DFT results

[HSE06 hybrid DFT] alpha-quartz SiO2 (P3221), -2% biaxial strain in the (0001) plane: calculated bandgap energy = 7.94 eV; vs experiment: unstrained SiO2 (quartz, P3121): band gap = 9.0 eV (approximate)
[r2SCAN meta-GGA] Pt2ZnCu5 (I4/mmm): mean atomic volume = 12.7 Å3/atom
[DFT-LDA] Y6InBiC2 (Fm-3m): formation energy = -0.67 eV/atom
[r2SCAN meta-GGA] Pb4O2SBr2 (C2/m): mean atomic volume = 26.1 Å3/atom
[r2SCAN meta-GGA] ordered Mg0.5Zn0.5Hf0.5Zr0.5 (P4mm): e-ph resistivity at room temperature (I ∥ ab) = 38.97 uOhm cm, phonon-limited electrical resistivity ρ_c at room temperature = 37.22 uOhm cm, λ = 0.501, electronic mean free path ℓ at room temperature = 4.446 nm
[r2SCAN meta-GGA] Ti2W2N3 (I4/mmm): formation energy = -1.10 eV/atom
[HSE06 hybrid DFT] ordered SrMnSn0.5Ge0.5 (Imma) (remark: not the ground state): calculated bandgap energy = 0.00 eV
[r2SCAN meta-GGA] BaSr2Mg (Fm-3m): calculated bandgap energy = 0.00 eV